First-principles data

Crystal; System; Theory; Remark; Result
a free-standing (101) film of 6 cation layers cut from tetragonal (P42/nmc) ZrO2; indexed on a 3.6 × 3.6 × 5.2 Å cell, with 2 H2O taken up on each face, doped with 2 Gd for Zr and 1 O vacancy per 45 Å² cell, dopants in the middle layers; PBEsol on r²SCAN+rVV10 geometries; not checked against measurements; solution energy with chemical potentials set by bixbyite-type Gd2O3 and m-ZrO2 -0.173 eV per Gd
a free-standing (111) film of 6 cation layers cut from monoclinic (P21/c) Hf0.5Zr0.5O2; Hf and Zr in alternate planes, bare, doped with 2 Gd for Hf and 1 O vacancy per 49 Å² cell, dopants in the outermost cation layer; LDA on r²SCAN+rVV10 geometries; not checked against measurements; "solution energy with chemical potentials set by bixbyite-type Gd2O3 and m-HfO2 -0.391 eV per Gd; doping-induced change in the vacuum level difference (dopant-side surface minus opposite surface) -0.34 eV"